First-principles data

With r²SCAN, we obtain for In$_5$AlP$_4$As$_2$ (No. 156) (under biaxial strain of +3% in the (11$\bar{2}$0) plane) an E$_{strained}$ − E$_{unstrained}$ of 18.87 meV atom⁻¹ and a mean biaxial stress (tension positive) of 3.805 GPa.
With r²SCAN, we obtain for intermetallic Nb$_2$GaSn$_3$ (No. 43) a volume of 21.8 Å^3/atom.
Calculations on Ca3Ag4In2 (C2/m) (+2.4% uniaxial strain along [100]) with r²SCAN yield a DOS within ~0.2 eV of E$_F$ of 0.545 states/eV per atom, an E$_{strained}$ − E$_{unstrained}$ of 1.720 meV atom⁻¹ and a longitudinal stress in uniaxial tension (+) or compression (−) of 0.790 GPa.
With MACE-MPA-0 (machine-learned potential), we obtain for NiAg2Cu2Ir2 (P1) (P1 order with 68% unlike pairs) a Voigt–Reuss–Hill shear modulus of 46.96 GPa, a Young's modulus (Voigt–Reuss–Hill average) of 128.2 GPa, a largest normal-mode wavenumber at the simulation cell's Brillouin-zone center of 210.3 cm⁻¹, a total energy with respect to the Cm configuration with 82% unlike-atom pairs of -26.02 meV atom⁻¹, a Hill-averaged Poisson ratio of 0.365 and a longitudinal wave velocity of the polycrystalline aggregate of 4.102 km/s.
Calculations on lithium copper nitride (LiCuN) (No. 31) with SevenNet-0 (machine-learned potential) (remark: doubtful: it relaxed to a cell whose proportions differ from the given one's by over 8%) yield a formation energy from the elements of -0.02 eV atom⁻¹.
With r²SCAN, we obtain for SrB$_2$S$_4$ (No. 87) a crystal density of 2.882 g/cc, a nearest-neighbor distance averaged over all atoms of 2.087 angstrom, a lattice parameter a of 7.325 angstrom, a unit-cell edge length c of 5.100 angstrom and a smallest separation between any strontium atom and another atom of 3.022 angstrom.
With rev-vdW-DF2, we obtain for ordered GaGeTe$_{0.75}$S$_{0.25}$ (No. 6) (remark: doubtful: the gap is so narrow that the bands may be inverted) an electron band mass of 0.11 m_e.
Calculations on intermetallic FePt$_6$Pd (No. 123) with SCAN yield a DOS within ~0.2 eV of E$_F$ of 0.863 states/eV per atom, a spin polarisation near the Fermi level of -4.96 % and a max. atomic spin moment m$_s$ of 3.475 μ_B.
With PET-OMat-S (machine-learned potential), we obtain for FePd2Ni6 (C2/m) a Voigt–Reuss–Hill shear modulus of 77.96 GPa, a Young's modulus (Voigt–Reuss–Hill average) of 202.1 GPa, a Hill-averaged Poisson ratio of 0.296, a longitudinal wave velocity of the polycrystalline aggregate of 5.303 km/s, a polycrystalline transverse sound velocity of 2.854 km/s and a Debye temperature from elastic constants of 414.7 K.
Calculations on strontium rhodium cobalt silicide (Sr$_2$RhCoSi$_2$) (No. 115) with HSE (remark: doubtful: it includes the strain energy of another functional's geometry) yield a formation energy from the elements of -0.59 eV atom⁻¹.
With rVV10, we obtain for C$_{18}$H$_{10}$O$_4$ (No. 2) (remark: doubtful) a hole effective mass (harmonic mean over directions) of 0.919 m_e.
Calculations on RbGdSeS (No. 10) with LDA+U+SOC yield a hole effective mass (harmonic mean over directions) of 0.407 m_e, a max. atomic spin moment m$_s$ of 6.834 μ_B and a largest magnitude of the atomic orbital moment μ$_L$ of 0.013 μ_B.
Calculations on intermetallic ScTa$_2$In$_4$ (No. 139) with HSE yield a lowest q = 0 optical phonon frequency ν$_{opt}$ (minus sign if imaginary) of 71.88 cm⁻¹.
With r²SCAN, we obtain for thallium rhodium fluoride (Tl$_2$RhF$_6$) (No. 225) (-1% uniaxial strain parallel to [110]) a max. atomic spin moment m$_s$ of 0.616 μ_B, an E$_{strained}$ − E$_{unstrained}$ of -8.201 meV atom⁻¹ and a longitudinal stress in uniaxial tension (+) or compression (−) of 0.075 GPa.
Calculations on calcium phosphide (CaP$_4$) (No. 14) with LDA (remark: doubtful: the gap is so narrow that the bands may be inverted) yield a hole effective mass (harmonic mean over directions) of 0.514 m_e.
Calculations on tin cadmium sulfide (Sn$_2$CdS$_3$) (No. 139) with rVV10 yield a lowest q = 0 optical phonon frequency ν$_{opt}$ (minus sign if imaginary) of -50.91 cm⁻¹.
With PET-MAD-S 1.6 (machine-learned potential), we obtain for indium bismuth selenide (InBi$_4$Se$_7$) (No. 164) (remark: doubtful: it includes the strain energy of another functional's geometry) a formation energy from the elements of -0.45 eV atom⁻¹.
Calculations on calcium copper oxide (CaCu$_3$O$_4$) (No. 65) (-1.5% uniaxial strain parallel to [010]) with r²SCAN (remark: doubtful: the run may have ended in a false, metastable or unconverged electronic or spin state) yield a DOS within ~0.2 eV of E$_F$ of 0.378 states/eV per atom.
With r2SCAN+D3(BJ), we obtain for C$_{16}$H$_8$Te$_3$ (No. 19) a volume of 13.5 Å^3/atom.
Calculations on intermetallic VCo$_2$Pt (No. 123) with GGA-PBEsol yield an incompressibility of 261 GPa.
With GGA-PBEsol, we obtain for intermetallic Au$_7$In$_2$Ga$_2$ (No. 12) (under an applied pressure of 5 GPa) a lattice parameter a of 11.89 angstrom, a lattice parameter b of 8.768 angstrom, a unit-cell edge length c of 4.151 angstrom, a crystal density of 14.22 g/cc, a nearest-neighbor distance averaged over all atoms of 2.598 angstrom and a minimum first-shell coordination distance d$_{min}$ of Au of 2.532 angstrom.
With LDA, we obtain for ordered PbS$_{0.5}$Te$_{0.5}$ (No. 12) a calculated lowest direct bandgap of 0.338 eV.
Calculations on SnMo$_3$Se$_2$Te$_6$ (No. 156) with LDA (remark: doubtful: it includes the strain energy of another functional's geometry) yield a formation energy from the elements of -0.25 eV atom⁻¹.
With GGA-PBEsol, we obtain for barium hafnium sulfide (BaHfS$_4$) (No. 15) (remark: doubtful) a hole effective mass (harmonic mean over directions) of 1.132 m_e.